Calculated properties

Calculations on Ga6AlInAs6Sb2 (Pm) with HSE06 yield a median ħω of optical transitions of 4.430 eV. With HSE06, we obtain for monoclinic Ga2ZnCu2Se2S3 (Cm) a median ħω of optical transitions of 6.386 eV. With DD-r2SCANH, we obtain for triclinic NaK3H4S4 (P1) a median ħω of optical transitions of 11.26 eV. With r2SCAN, we obtain for trigonal Na15RbCs2As6 (P31m) a median ħω of optical transitions of 2.883 eV and an energy relative to the composition-weighted average of RbNa5As2 and CsNa5As2 in their P3m1 forms of 1.405 meV/atom. With r2SCAN, we obtain for monoclinic AgLa3O6 (P2/m) a median ħω of optical transitions of 6.894 eV. With MN15, we obtain for monoclinic SnMg3STe2Se (Cm) a median ħω of optical transitions of 5.949 eV. With r2SCAN, we obtain for trigonal ordered Rb0.5Na2.5As (P3m1) a median ħω of optical transitions of 2.950 eV. Calculations on M'-yttrium orthotantalate with CAM-B3LYP yield a median ħω of optical transitions of 14.09 eV. With HSE06, we obtain for orthorhombic zinc diphosphide (ZnP2) (Pna21) a median ħω of optical transitions of 5.435 eV. With r2SCAN, we obtain for BaSrSn2F12 (R-3m) a median ħω of optical transitions of 14.14 eV. With PBEsol, we obtain for ST12 elemental silicon a median ħω of optical transitions of 2.730 eV. Calculations on the In(Ga) defect (site 3 of 3) in trigonal AlGa5N5As (P3) (20% In substitution) with r2SCAN yield a median ħω of optical transitions of 6.394 eV. Calculations on monoclinic Hg2Sn4S3Te3 (Pm) with SCAN+rVV10 yield a median ħω of optical transitions of 2.157 eV. Calculations on monoclinic SnTiZrHfS8 (P2/m) with r2SCAN+D3(BJ) yield a median ħω of optical transitions of 4.092 eV and an energy relative to the composition-weighted average of HfZrSn2S8 and HfZrTi2S8 in their P2/m forms of 5.116 meV/atom. Calculations on delafossite LaCuO2 (R-3m) with PBEsol0 yield a median ħω of optical transitions of 9.119 eV. With optPBE-vdW, we obtain for Zn substituting for Cd in Li2CdGeO4 (Pmn21) (1 in 4) a median ħω of optical transitions of 8.846 eV. Calculations on the Ba(Sr) defect in orthorhombic strontium tin oxide (SrSnO3) (Imma) (25% Ba substitution) with LDA yield a median ħω of optical transitions of 8.139 eV. Calculations on triclinic ZnMg4STe4 (P1) with SCAN0 yield a median ħω of optical transitions of 6.865 eV. With r2SCAN, we obtain for rhombohedral AlBiO3 a median ħω of optical transitions of 6.923 eV. Calculations on tetragonal Mg2TeSO8 (P-4m2) with r2SCAN yield a median ħω of optical transitions of 11.54 eV and an energy relative to the composition-weighted average of MgSO4 and MgTeO4 in their F-43m forms of 14.90 meV/atom. Calculations on triclinic Si2Sb2Te3S3 (P1) with rev-vdW-DF2 yield a median ħω of optical transitions of 2.742 eV, an energy relative to the composition-weighted average of SiSbTe3 and SiSbS3 in their R-3 forms of 19.84 meV/atom and a harmonic average of the effective mass of holes over crystal directions of 0.648 m₀. Calculations on monoclinic Na6AsPS8 (Pm) with TPSS yield a median ħω of optical transitions of 7.143 eV. With HSE06, we obtain for triclinic CdLiAgSiSeS3 (P1) a median ħω of optical transitions of 7.352 eV and an energy relative to the composition-weighted average of AgLiCdSiS4 and AgLiCdSiSe4 in their I-4 forms of 2.773 meV/atom. Calculations on chalcopyrite CuGaS2 (I-42d) with PBEsol yield a median ħω of optical transitions of 4.811 eV.